Simulation summary

Task: estimate the r²SCAN+rVV10 result for the orthorhombic SrRuO3(010)/pyrite-type CuS2(100) interface.
Answer: separation work 1.62 J/m^2, shortest film–substrate distance 2.28 Å and junction contact potential -0.326 eV

Q: What does r²SCAN+rVV10 give for the bcc Na(111)/hexagonal Ti(0001) interface?
A: The separation work is 1.29 J/m^2, the shortest film–substrate distance is 3.15 Å and the junction contact potential is -2.01 eV.

Task: estimate the r²SCAN+rVV10 result for the β′-TaRu(101)/cubic HfW2(110) interface.
Answer: separation work 5.15 J/m^2, shortest film–substrate distance 2.61 Å and junction contact potential 0.385 eV

Task: estimate the r²SCAN+rVV10 result for the orthorhombic Bi2TeO5(100)/rhombohedral MoS2(0001) interface.
Answer: separation work 0.355 J/m^2, shortest film–substrate distance 3.21 Å and dipole potential step across the interface -0.113 eV

Q: What does r²SCAN+rVV10 give for the tetragonal Cu2CdGeSe4(001)/hexagonal WSe2(0001) interface?
A: The separation work is 0.332 J/m^2, the shortest film–substrate distance is 2.65 Å and the dipole potential step across the interface is 0.355 eV.

Task: estimate the r²SCAN+rVV10 result for the tetragonal La2O2Te(103)/CsCl-type TlCl(110) interface.
Answer: separation work 0.645 J/m^2, shortest film–substrate distance 2.62 Å and dipole potential step across the interface -0.0713 eV

Task: estimate the r²SCAN+rVV10 result for the hexagonal Nb3S4(11-20)/fcc Cu(111) interface.
Answer: separation work 1.30 J/m^2, shortest film–substrate distance 2.16 Å and junction contact potential -0.147 eV

Q: What does r²SCAN+rVV10 give for the cubic Th3P4(110)/cubic InP(110) interface?
A: The separation work is 1.38 J/m^2, the shortest film–substrate distance is 2.15 Å and the dipole potential step across the interface is -0.384 eV.